Within rMS-RPBEl, a neutral Ta-on-Al antisite defect (next to 8 Al, 1 Nb, 1 Ta and 2 W) in Ta-Nb-W-Al compound TaNbWAl9 (space group Fmm2) (36-atom supercell, elemental reference states) (remark: doubtful: it includes the strain energy of another functional's geometry) is found to have a defect formation enthalpy ΔHf of 0.70 eV.